Compound, Symmetry, System, Theory, Chemical isomer shift of Ir relative to iridium metal [mm/s]
tetragonal La4IrZn3, #123, 193Ir Mössbauer parameters, r2SCAN, 2.18
IrZnGe2, Cmcm, 193Ir Mössbauer spectrum, r2SCAN, 0.09